Simulation summary

* a-GaZnO (Ga:Zn = 1:1), Zn atom (with a share of the trapped electrons; neighbours O at 2.00, 2.09 and 2.10 Å; nearest metal Zn at 2.50 Å; 4.71 Å from the defect) at interstitial H (charge -1; as a hydroxyl; nearest metals Ga at 2.3 Å, Zn at 2.5 Å, Zn at 2.8 Å, Zn at 2.9 Å and Zn at 3.0 Å): LAK ΔSCF on r2SCAN geometries (remark: not checked against measurements; a learned potential made the glass; metals trap two of the electrons, and in HSE06 such forms are almost never as stable as charge +1; includes a lasting rearrangement of the glass; without the cell's charged background, about 0.2 eV higher per unit of positive charge) E$_{B}$(Zn 2p) − ⟨E$_{B}$(Zn 2p, defect-free film)⟩ 0.05 eV
* the aqueous cleavage of the Si-H bond of Si(OSiH3)3-H (a cluster model of silicon's native oxide) by water (helped by HF), 3 further explicit waters, etchant at 1 mol/L, associative path: LC-ωPBE-D3(BJ)/SMD//B3LYP-D4 (remark: this method missed its lab check; the change with temperature is unreliable) log10 of the Eyring rate constant per bond (s⁻¹) at 80 °C and 1 M etchant -5.7
* amorphous SiO$_{2}$ with 1.4 × 10¹⁴ free OH groups/cm², etch step (*O)3Si(OH) + HF(g) + HF(g) → (*O)3SiF + HF(g) + H2O(g) (HF replacing OH, with a second HF as the proton's relay), reaction site: Si, initial bonds to O: 1.62, 1.64, 1.64 and 1.66 Å, bond broken: 1.62 Å, cell area: 1.45 nm²: rev-vdW-DF2//r2SCAN+rVV10 (remark: r2SCAN+rVV10 missed its lab check on barriers; one patch of a glass that a learned potential made; one site of one small amorphous model; other bonds change too; the surface is metastable, as it has a lower form) forward barrier from the adsorbed state 0.59 eV, relative TS energy (separated reactants = 0) -0.33 eV, reverse activation energy relative to the adsorbed products 0.78 eV, overall activation energy (maximum energy rise from any state to any later state, desorption included) 0.73 eV
* H-covered AlN(0001)-(2×2) surface with N adatoms, reaction Ga(CH3)3(g) + H* → Ga(CH3)2* + CH4(g) (exchange with a surface group; the molecule's C atom bonds to the surface group's H atom, and the rest of the molecule stays on the surface) at a surface N adatom, lateral cell area of 1.00 nm²: r2SCAN+rVV10 R(C-H) in the transition-state geometry, new bond 1.43 Å, TS bond length of the Ga–C bond that is cleaved 2.21 Å, TS bond length of the N–H bond that is cleaved 1.35 Å, lower bound on the size of the imaginary frequency along the reaction coordinate at the TS 1396 cm⁻¹
* clean Cu(111), reaction Ru(tmm)(CO)3 → Ru(tmm)(CO)2* + CO* (Ru(tmm)(CO)3 = tricarbonyl(trimethylenemethane)ruthenium) at a full inhibitor layer of benzotriazole (bound by benzotriazole → C6H4N3* + ½ H2; 4.7 per nm²), less one molecule per cell,, slab cell with a surface area of 1.48 nm²: rev-vdW-DF2//r2SCAN+rVV10 (remark: not checked against measurements; the inhibitors move aside, over an unknown barrier) E$_{TS}$ − E(separated reactants) 1.95 eV, activation energy E$_{a}$ referenced to the adsorbed state 2.42 eV, increase in TS energy caused by the inhibitor, relative to the uninhibited surface, each at its best site 2.02 eV, adsorbed-product state energy with respect to the isolated reactants 1.91 eV
* N on Se's site in free-standing monolayer SnSe (puckered): hybrid DFT (HSE06) (remark: such sites, shapes and spins missed their lab check) total spin magnetisation (q = +1) 0.0 Bohr magnetons, minimum N–Sn distance for defect charge +1 2.16 Å, net Bader charge of N in the +1 charge state -1.62 e, total spin magnetisation (q = 0) 1 Bohr magnetons, minimum N–Sn distance for defect charge 0 2.05 Å, net Bader charge of N in the 0 charge state -1.55 e
* the reaction Co(CH2CCH2)* → Co* + CH2CCH2* on Co(0001): optB88-vdW//rev-vdW-DF2 (remark: the same calculation in rev-vdW-DF2 missed its lab check; the program warned about an electronic state) intrinsic activation energy of the surface step, from the adsorbed reactant 0.37 eV
* Al on Hf's site in a stack of monoclinic HfO2(010) between Pt(111) electrodes, 3.1 Å from the electrode's outer plane at interface 1, in the monoclinic HfO2, at a site bonded to 7 O, 9.4×10¹³ per cm²: DFT (r2SCAN) (remark: one site in one model; the defect moves or rebonds away from this site; only its sign was checked against measurements) electron Schottky barrier shift (positive if the effective work function rises) 0.10 eV